Calculated properties

Q: What does r2SCAN+rVV10 give for the reaction O-H* + MoOCl4 → O-MoCl4(OH)* on OH-terminated amorphous SiO₂ (4.1 OH nm⁻²) (cell footprint 1.45 nm²) (remark: one patch of a glass that a learned potential made; the slab has a lower form)?
A: The Bader charge on the reacting Mo atom in the transition state is 2.55 e.

Q: What does r2SCAN+rVV10 give for the reaction Mo(C6H6)2 → C12H11Mo* + H* (by C-H scission) at a full inhibitor layer of acetic acid (bound by AcOH → C2H3O* + O* + ½ H2; 3.9 per nm²), less one molecule per cell, on clean Mo(110) surface (cell footprint 1.54 nm²) (remark: a spectator ligand has slipped on or left its metal; an unconfirmed saddle; the inhibitors move aside, over an unknown barrier)?
A: The Bader charge on the reacting Mo atom in the transition state is 0.55 e, the Bader charge on the reacting C atom in the transition state is -0.46 e and the Bader charge on the reacting H atom in the transition state is -0.15 e.

Q: What does r2SCAN+rVV10 give for the reaction MoCl5 → MoCl4* + Cl* at a full inhibitor layer of N,N-dimethylaniline (bound by PhNMe2 → C8H10N* + ½ H2; 2.0 per nm²), less one molecule per cell, on bare W(110) (1.48 nm² cell)?
A: The Bader charge on the reacting Mo atom in the transition state is 1.16 e and the Bader charge on the reacting Cl atom in the transition state is -0.64 e.